Computed values

a Ga dangling bond (backed by three As) near the interface of Al2O3 on In0.5Ga0.5As(110) (0.8 Å into the In0.5Ga0.5As from interface 2, the lower (110) face of In0.5Ga0.5As against Al2O3) was studied in HSE06 (remark: one site in one model; one charge is only metastable; this method failed its lab check on Si and SiC), where its +1/0 CTL relative to the In0.5Ga0.5As VBM equals 1.23 eV and its 0/-1 CTL relative to the In0.5Ga0.5As VBM equals 1.24 eV.

Within HSE06, interstitial Zn in ZrO2 (space group Pca21) (with the pure elements as reservoirs) (remark: a lower state may be missing; not checked against measurements) is found to have a defect formation energy at mid-gap of 2.43 eV, a lowest-formation-energy charge state at midgap of 2 e, a defect formation energy at the valence band maximum (q = +2) of -3.10 eV and a defect formation energy at the valence band maximum (q = 0) of 5.50 eV.

the gas-phase ion-pair formation e⁻ + Bi(SiH3) → Bi⁺ + SiH3⁻ + e⁻ was studied in PBE0-D3(BJ)//ωB97X-D3(BJ) (remark: not checked against measurements; an atom's spin-orbit lowering may be too small), where its 0 K thermochemical threshold energy equals 8.08 eV.

an α-In2Se3-type In2S3 monolayer (at -4% biaxial strain, uniform polarization reversal at fixed lattice, starting with the fourfold metal below and sixfold above, s is the path length over all atoms) was studied in r²SCAN+rVV10 (remark: not checked against measurements), where its energy relative to the start at s = 2.12 Å equals -130.7 meV per 5-atom cell and its energy relative to the start at s = 2.38 Å equals -144.5 meV per 5-atom cell.

the reaction AlH3(N(CH3)3)* → AlH2(N(CH3)3)* + H* on Al/Sc-terminated Al3Sc(111) precovered with 16.4 Al per nm² (in-plane cell area 1.16 nm²) was studied in rev-vdW-DF2 (remark: the barrier may be too high, as the path starts above the reactants' lowest state; the surface itself rearranges), where its Al-H bond length in the transition state (breaking bond) equals 2.49 Å, its magnitude of the TS imaginary frequency with the slab atoms held fixed equals 99 cm^-1, its Bader charge on the adsorbate in the transition state (net) equals -0.96 e and its ZPE correction to the forward barrier equals -0.04 eV.

A Ga atom (bonded to 4 O; 3.71 Å from the defect) at an O vacancy holding one H (charge +1; as H on metal; the missing O was bonded to 3 In and 1 Ga; nearest metals Ga at 1.9 Å, In at 2.2 Å, In at 2.4 Å, In at 2.6 Å and Ga at 3.6 Å) in InGaZnO4 in the amorphous phase was studied in LAK on r²SCAN geometries (remark: such values missed their lab check; a learned potential made the glass), where its ⁷¹Ga QCC (C_Q) equals 16.2 MHz.

Se_O in alpha-quartz SiO2 (charge 0, atom: O with 2 Si at 1.61 to 1.63 Å, 3.3 Å from the defect) was studied in PBEsol ΔSCF on r²SCAN geometries (remark: such values missed their lab check), where its O 1s BE shift vs. pristine crystal equals 0.01 eV.

the reaction H2O + SiH(OH)2(SiH3) → Si(OH)3(SiH3) + H2 in aqueous solution (in pure water, 1 M undissociated molecules, continuum solvation only) was studied in LC-ωPBE-D3(BJ)/SMD//B3LYP-D4 (remark: checked against only a few measurements), where its free energy of reaction ΔGr (T = 25 °C) equals -86.8 kJ mol⁻¹.

Within PBEsol, the V_Ti–Ag_Ti center in rock-salt TiN (in the most stable geometry along its diffusion pathway) (remark: a rival form or path lies close; not checked against measurements) is found to have a relaxation volume of 3.5 Å3.

nickeline (NiAs) (space group P63/mmc, no. 194) (r2SCAN-optimized geometry) was studied in r²SCAN with spin–orbit coupling + Boltzmann transport with a constant mean free path (remark: the same calculation in r2SCAN missed its lab check; the lattice has imaginary phonons at 295 K in one or more functionals; the mean Hall coefficient's sign depends on the scattering that is assumed), where its weak-field ordinary Hall coefficient at 295 K with the magnetic field along the a axis equals 0.167 ×10⁻¹⁰ m³/C, its ordinary Hall coefficient R0 in the low-field limit (T = 295 K, H ∥ c, negative for electrons) equals -1.40 ×10⁻¹⁰ m³/C and its direction-averaged ordinary low-field Hall coefficient RH at 295 K (negative for electrons) equals -0.355 ×10⁻¹⁰ m³/C.

the process MoBr(g) + e⁻ → Mo(g) + Br⁺(g) + 2e⁻ was studied in r²SCAN-D4//ωB97X-D3(BJ) (remark: not checked against measurements; includes a large, rough spin-orbit shift), where its 0 K thermochemical threshold energy equals 15.03 eV.

Pca2₁ ZrO2 with 3.12% Mg on cation sites, compensated by vacancies on 1.56% of O sites ((111) film, +3% biaxial strain, one Zr31MgO63 SQS, lowest-barrier unconstrained switching path found, 32 f.u.) was studied in LDA (remark: not checked against measurements; the polar phase is strongly distorted), where its ferroelectric switching barrier equals 16.9 meV per formula unit.

Within r²SCAN+rVV10//rev-vdW-DF2, CH2C(O)CC(CH)O* → CH2C(O)CC(C)O* + H* on Mo(110) (remark: not checked against measurements) is found to have a reaction energy with each species adsorbed separately of -0.43 eV.

polar orthorhombic (Pca21) ZrO2 with Sc on 3.12% of the cation sites and Nb on 3.12% of the cation sites (stress-free, one quasi-random Zr30ScNbO64 cell, lowest unconstrained path found for polarization reversal in 32 formula units) was studied in HSE06 on r²SCAN+rVV10 geometries (remark: not checked against measurements), where its ferroelectric switching barrier equals 36.0 meV per formula unit.

cleavage of iodine from surface-bound SiCl3I, with SiCl3 and I both staying adsorbed, on TaSi2(10-12) terminated by silicon was studied in harmonic transition-state theory on rev-vdW-DF2 (remark: this method missed its lab check on barriers), where its decadic logarithm of the forward rate coefficient in s⁻¹ at 200 °C equals 10.4, its decadic logarithm of the forward rate coefficient in s⁻¹ at 300 °C equals 10.8, its decadic logarithm of the forward rate coefficient in s⁻¹ at 400 °C equals 11.1 and its log10 of the reactive sticking coefficient at 300 °C equals -2.1.

an isolated Ru adatom on Cu(111) under 1.5% biaxial tensile strain was studied in transition-state theory on PBEsol with r²SCAN+rVV10's prefactor (remark: not checked against measurements; only a scale, as the barrier is under 3 kT), where its jump rate per path along the easiest diffusion direction at 25 °C equals 8.9e+11 s⁻¹, its jump rate per path along the easiest diffusion direction at 100 °C equals 1e+12 s⁻¹, its jump rate per path along the easiest diffusion direction at 250 °C equals 1.2e+12 s⁻¹ and its jump rate per path along the easiest diffusion direction at 400 °C equals 1.3e+12 s⁻¹.

Within transition-state theory on rev-vdW-DF2//r²SCAN+rVV10, the reaction O-H* + MoCl5 → O-MoCl4* + HCl (with that O pulled off the surface) on amorphous MoO3 with 4.1 OH per nm² (a model of molybdenum's native oxide) (1.46 nm² cell, gas at 10 Pa) (remark: this method missed its lab check on sticking probabilities; an upper limit; from a constrained structure, not a true saddle; one patch of a glass that a learned potential made; with estimated vibrations) is found to have a kB T² d ln k/dT for the reaction from the adsorbed state at 250 °C of 0.80 eV, a log10[k(250 °C)/s⁻¹] for the adsorbed precursor state reacting of 5.3 and a log10 of the reaction probability at 250 °C of -3.5.

dissociative electron ionisation of isolated Co(SiCl3)(CO) (products: Co(SiCl3), CO⁺, 2 e⁻) was studied in r²SCAN-D4//ωB97X-D3(BJ) (remark: not checked against measurements), where its 0 K thermochemical threshold energy equals 15.61 eV.

Within ωB97M-V//ωB97X-D3(BJ), gaseous MoCl2(PMe3)2⁻ (doublet, anion of: dichlorobis(trimethylphosphine)molybdenum) (remark: a ground state's spin is unsure) is found to have an E_elec(S = 3/2) − E_elec(S = 1/2) of 0.03 eV.

single Cr atom on freestanding 1H-phase NbS2 monolayer with two S vacancies on opposite faces at nearest sites was studied in rev-vdW-DF2 (remark: the same calculation in r2SCAN+rVV10 missed its lab check; a lower state that displaces an atom of the sheet isn't counted), where its binding energy at the most stable site, relative to the free atom (positive = bound) equals 3.38 eV, its adsorption energy at the most stable site relative to bulk Cr, negative if more stable than the bulk equals 0.96 eV and its most favorable site energy, adatom on the perfect sheet as reference equals 0.65 eV.

Ru on Al's site in zinc-blende AlP (space group F-43m) was studied in r2SCAN, where its Bader charge of the Ru atom in charge state +1 equals 0.26 e and its Bader charge of the Ru atom in charge state 0 equals 0.23 e.

Within r²SCAN+rVV10, Rh6 adsorbed on single-layer 1T-PtSe2 (lowest-energy structure lying parallel to the surface) (remark: the flat form isn't level) is found to have a minimum Rh–Rh distance within the cluster of 2.57 Å, a shortest interatomic distance to Se in the surface of 2.28 Å, a Bader net charge on the supported cluster (positive = electron-deficient) of 0.27 e, a Hirshfeld-partitioned net spin moment on the supported cluster of 4.8 μB and an adhesion energy of the cluster to the support, without cluster relaxation energy (positive = attractive) of 9.73 eV.

a vacuum-separated HfO2 (110) slab containing 4 cation planes and constructed from the nonpolar orthorhombic structure (space group Pbcn) (indexing cell 4.9 Å × 5.7 Å × 5.2 Å, H2O uptake of 3 per 39 Å² per side) was studied in one-shot HSE06 on r²SCAN+rVV10 orbitals and geometries (remark: not checked against measurements; some molecules are loosely bound and turn easily; sensitive to the arrangement of H; the k-mesh can miss a band edge), where its mean IE of the two faces equals 8.23 eV, its electron affinity χ (two-surface average) equals 1.48 eV and its calculated electronic band gap (counting any surface states) equals 6.8 eV.

Hf-substituted wurtzite Al0.75Sc0.25N (cation-site fraction 6.25%) with compensating cation vacancies (cation-site fraction 2.08%) ((0001) growth plane, +2% biaxial strain, disorder represented by a single quasi-random Al32Sc12Hf3N48 supercell) was studied in r2SCAN (remark: not checked against measurements), where its open-circuit longitudinal sound velocity along the c axis equals 8.02 km s⁻¹.

Within harmonic transition-state theory on r²SCAN+rVV10//rev-vdW-DF2, splitting of chemisorbed or physisorbed Al(CH3)2ClI into Al(CH3)ClI* + CH3* on aluminum-terminated θ-CuAl2(001) (remark: the same calculation in rev-vdW-DF2 missed its lab check on barriers) is found to have a decadic logarithm of the forward rate coefficient in s⁻¹ at 200 °C of 9.8, a decadic logarithm of the forward rate coefficient in s⁻¹ at 300 °C of 10.1, a decadic logarithm of the forward rate coefficient in s⁻¹ at 400 °C of 10.3 and a 300 °C reverse rate constant per site at unit coverages, log10(k/s⁻¹) of 8.4.

Within ωB97M-V//ωB97X-D3(BJ), the gas-phase ligand exchange Pt(MeCp)(CH3)3 + Al(CH3)2Cl → Pt(MeCp)(CH3)2Cl + Al(CH3)3 is found to have a transmission coefficient κ (Eckart tunneling, highest TS, 100 °C) of 1, a transmission coefficient κ (Eckart tunneling, highest TS, 200 °C) of 1, a transmission coefficient κ (Eckart tunneling, highest TS, 300 °C) of 1 and a transmission coefficient κ (Eckart tunneling, highest TS, 400 °C) of 1.

A C atom (in C4H10NSi; bonded to 2 H and C, and to 2 Ru of the surface) of reacted SiH3(NEt2) (split into C4H10NSi (on Ru) and 3 × H (on Ru)) on clean Ru(0001) (at a coverage of 0.99/nm²) was studied in r²SCAN ΔSCF on r²SCAN+rVV10 geometries (remark: its lab check passed, but had no case like this; other products may be lower), where its C 1s binding energy (referenced to the Fermi level, calibrated to one measured line) equals 283.98 eV.

Within PBEsol + Landauer transport, the antiphase boundary on (1 1 0) with displacement vector 1/2[1 -1 0] in L12 Al3Li (remark: the same calculation in r2SCAN missed its lab check on pure metals' clean boundaries) is found to have an area-specific resistance of 0.187 fΩ m², a mean probability of electron backscattering at the interface of 15.1 % and a Landauer–Büttiker conductance per unit area of 0.8047 ×10¹⁵ S/m².

Within r2SCAN, interstitial H in amorphous In-Ga-Zn oxide (In:Ga:Zn = 1:3:2) (mean over O sites bonded to 2 Ga + 2 Zn) (remark: a learned potential made the glass; not checked against measurements) is found to have an energy relative to the average O site, charge +1 of 0.20 eV.

HCl/Si(111):H, with each top-layer Si bonded to a single H (intact molecule, surface coverage 0.87 nm^-2) was studied in RPA@PBEsol//r²SCAN+rVV10 (remark: not checked against measurements), where its electronic adsorption energy ΔE_ads, exothermic negative equals -0.07 eV.

Within PBEsol on HSE06 geometries, the model's 5 O atoms bonded to two Hf and one Si in the amorphous HfO2 in a stack of HfO2 on (001) silicon (remark: atoms' shifts narrowly missed their lab check; one small model of the interface) is found to have a mean initial-state O 1s binding energy shift relative to the average in the amorphous HfO2 interior of 0.64 eV, an initial-state O 1s XPS shift (minimum, referenced to the average peak position inside the amorphous HfO2 film) of 0.30 eV and a maximum O 1s binding-energy shift in the initial-state approximation, referenced to the mean in the amorphous HfO2 interior of 0.83 eV.

Within B2GP-PLYP-D3(BJ)//ωB97X-D3(BJ), the gas-phase electron-impact dissociative ionization MnBr(CO)2 + e⁻ → Br⁺ + Mn(CO)2 + 2e⁻ (remark: not checked against measurements; spin-contaminated) is found to have a 0 K thermochemical threshold energy of 15.00 eV.